Simulation summary

According to Vashishta (force field), 2H-SiC in P6₃mc, No. 186 (at p = 10 GPa) has an enthalpy relative to the zinc-blende phase of 8.76 meV atom⁻¹. According to PW91, Ge1 Sn1 in P6₃mc, No. 186 (at p = 6 GPa) (remark: doubtful: it includes the strain energy of another functional's geometry) has an enthalpy relative to the zinc-blende phase of 14.99 meV atom⁻¹.